- InMg2AgSe4 (Cm): r²SCAN atomic volume 27.1 Å^3/atom
- SnTiO4(100) surface (Cmmm), slab: large: the study of adsorption in HSE06+D4 (starting from r²SCAN's structures) CO adsorption energy (HSE06+D4) -0.78 eV
- CsYMo2O8 (P2/c): G0W0@r²SCAN, before the exciton theoretical G0W0 band gap without excitonic effects 5.91 eV
- GaFe8(001) surface (I4/mmm): r²SCAN γ_surf 2.24 J m-2
- Ti3Zr2Ge4(30-2) surface (P21/c): r²SCAN work function 3.91 eV
- MgSO4 (Cmcm): r²SCAN+rVV10 theoretical bandgap energy 6.60 eV
- Ti2In2O7 (C2/m): G0W0@r²SCAN, before the exciton theoretical G0W0 band gap without excitonic effects 5.22 eV
- BiAuK2 (Cmcm): r²SCAN ρ 5.66 g cm⁻³, ΔE vs. competing phases -29 meV atom⁻¹, cohesion energy 2.38 eV/atom